DFT results

| Formula | System | Method | Outward normal displacement Δz of GeF at 174.07 fs [angstrom] | Outward normal displacement Δz of GeF at 219.84 fs [angstrom] |
|---|---|---|---|---|
| clean Ge(100)-p(2×2) buckled-dimer surface after addition of 3.1 F atoms per nm² | recoil ejection of GeF from the surface, recoil: 5.666 eV to whole GeF, direction: outward normal, Ge-Ge bonds to surface: 3, depth of group's Ge below highest atom: 1.67 Å, cell: 1.28 nm², temperature: 0 K, one trajectory | r²SCAN molecular dynamics | 3.52 | 4.01 |